Cu2PbGeS2Se2 (space group #5) was studied in HSE06, where its volume equals 23 Å³/atom.
Within r2SCAN, WTi2Si2C5 (space group R3m) (at 2.5 GPa) is found to have a volume of 12 Å³/atom.
calcium manganese oxide (Ca2MnO3) (space group #71) was studied in PET-OMat-S (machine-learned potential), where its volume equals 13 Å³/atom.
the Co-Ir-Ag-Cu compound CoIrAgCu (space group #25) was studied in r2SCAN, where its volume equals 14 Å³/atom.
Within PET-OMAD-S (machine-learned potential), aluminum oxide (Al6O) (space group #166) is found to have a volume of 21 Å³/atom.
Within PBEsol, Pb3GeSn2 (space group #156) is found to have a volume of 35 Å³/atom.
aluminum molybdenum nitride (AlMoN2) (space group #51) was studied in MACE-MPA-0 (machine-learned potential), where its volume equals 10 Å³/atom.
the V-W-Pd compound V6WPd (space group #47) was studied in r2SCAN, where its volume equals 14 Å³/atom.
the W-Ru-Pt compound WRu2Pt (space group #38) (-1% biaxial strain in the (001) plane) was studied in PBEsol, where its volume equals 14 Å³/atom.
Within r2SCAN, Pd2CdAuZn (space group Cmcm) is found to have a volume of 16 Å³/atom.
the Fe-Co-Sn compound FeCoSn (space group #194) was studied in r2SCAN, where its volume equals 14 Å³/atom.
SnSi4O9 (space group C2) (at 1.5 GPa) was studied in r2SCAN+rVV10, where its volume equals 11 Å³/atom.